Computed values

- Os₄FeWSc₂B₂ (P4/mbm, no. 127): DFT-r2SCAN density 13.84 g/cm³, energy above competing phases 19 meV/atom, cohesive energy 7.01 eV/atom, states at Fermi level 0.20 per eV per atom
- Zn2ZrS4 (P3m1): r2SCAN+rVV10 density 3.99 g/cm³, cohesive energy 4.34 eV/atom, states at Fermi level 0.203 per eV per atom
- RuFe₃Lu₂ (P6₃/mmc, no. 194): DFT-PBEsol shear modulus 54 GPa, Young's modulus 145 GPa
- Mg₆SiO₈ (Fm-3m, no. 225): DFT-r2SCAN bulk modulus 159 GPa